DFT results

r²SCAN+rVV10 predicts that Ac3SbN2 (space group Cmcm, no. 63) has a n(Ac 6d) per atom summed over filled states of 1.6, an Ac 6d-band center vs. VBM (occupied states) of -2.12 eV, a n(Ac 5f) per atom summed over filled states of 0.4, an Ac 5f-band center vs. VBM (occupied states) of -1.94 eV, a n(Sb 5s) per atom summed over filled states of 1.6 and a Sb 5s-band center vs. VBM (occupied states) of -7.78 eV.

r2SCAN meta-GGA predicts that Cu5ZnGa2 (space group I4/mmm, no. 139) has a n(Cu 3d) per atom summed over filled states of 9.7, an occupied Cu 3d band centre relative to E_F of -3.54 eV, a n(Zn 3d) per atom summed over filled states of 10, an occupied Zn 3d band centre relative to E_F of -8.02 eV, a n(Ga 4s) per atom summed over filled states of 1.4 and an occupied Ga 4s band centre relative to E_F of -7.29 eV.

r2SCAN meta-GGA predicts that Sr2Rh2Al (space group Immm) has a n(Rh 4d) per atom summed over filled states of 8.8, an occupied Rh 4d band centre relative to E_F of -1.96 eV, a n(Al 3p) per atom summed over filled states of 2.2 and an occupied Al 3p band centre relative to E_F of -2.72 eV.

r²SCAN+rVV10 gives Ba2Sr3As3 (space group P63/mcm) a n(Ba 5p) per atom summed over filled states of 6.0, an occupied Ba 5p band centre relative to E_F of -14.22 eV, a n(As 4s) per atom summed over filled states of 1.8, an occupied As 4s band centre relative to E_F of -10.14 eV, a n(As 4p) per atom summed over filled states of 4.9 and an occupied As 4p band centre relative to E_F of -2.16 eV.

r2SCAN meta-GGA gives Te2SO4F6 (space group P2_12_12_1, no. 19) a n(O 2p) per atom summed over filled states of 4.9, an O 2p-band center vs. VBM (occupied states) of -2.84 eV, a n(F 2p) per atom summed over filled states of 5.6 and a F 2p-band center vs. VBM (occupied states) of -3.67 eV.

r²SCAN+rVV10 gives C11H11N3O2 (space group P-1, no. 2) a n(N 2p) per atom summed over filled states of 2.8 and a N 2p-band center vs. VBM (occupied states) of -5.74 eV.

r2SCAN meta-GGA gives NpIrSn (space group Amm2, no. 38) a n(Sn 5s) per atom summed over filled states of 1.3, an occupied Sn 5s band centre relative to E_F of -7.89 eV, a n(Sn 5p) per atom summed over filled states of 2.5 and an occupied Sn 5p band centre relative to E_F of -3.19 eV.

r²SCAN+rVV10 gives Gd(NO3)3 (space group P21/c) a n(O 2p) per atom summed over filled states of 4.4 and an O 2p-band center vs. VBM (occupied states) of -3.00 eV.